{"compound": "Ag4F2Se", "space_group": "P2/m, No. 10", "method": "SevenNet-l3i5 (machine-learned potential)", "formation energy per atom [eV atom⁻¹]": -0.59}
{"compound": "F6OsPb", "space_group": "R-3m, No. 166", "method": "SCAN+rVV10", "remark": "doubtful: the average over energy may be far from the value at the Fermi level itself, and can even change the other way", "electronic density of states near the Fermi level (within about 0.2 eV) [states/eV per atom]": 0.900}
{"compound": "Au4Ca5In", "space_group": "P4/mmm, No. 123", "method": "r2SCAN", "cell parameter a [angstrom]": 3.613, "lattice constant c [angstrom]": 18.81, "density [g/cc]": 7.459, "mean distance to the closest neighbouring atom [angstrom]": 3.143}
{"compound": "TiNbSn2As2", "space_group": "P4mm", "method": "HSE06", "remark": "without LO-TO splitting", "highest optical phonon frequency at Γ [cm⁻¹]": 294}